Computed values

## GaCdPt2 (space group P4/mmm, no. 123)
TM results
ΔH_f: -0.53 eV per atom

## TiBiCuS4 (space group Imma, no. 74)
PBEsol results
ΔH_f: -0.75 eV per atom